DFT results

compound & space group & functional & remark & total magnetic moment per atom [Bohr magnetons per atom] \\
\hline
LuFe$_{4}$Hf$_{3}$O$_{12}$ (lutetium iron hafnium oxide) & Pc & r2SCAN+U & - & 0.0 \\
TmPdGe (thulium palladium germanide) & Pnma & PBE & 4f moments left out & 0.0 \\
Ba3 F4 Se1 & R$\bar{3}$m & r2SCANh & - & 0.0 \\
MnCl3 & R3 & r2SCAN+rVV10 & - & 0.0 \\